Simulation summary

TiPtHg (P4/nmm)
functional: DFT-PBEsol
cell volume per atom: 17 Å³/atom